Simulation summary

DFT (PBEsol) gives ZrTiIr6 (R-3m) ((2,2) superlattice) a near-Fermi-level density of states (DOS, window half-width ≈ 0.4 eV) of 0.721 states/eV per atom.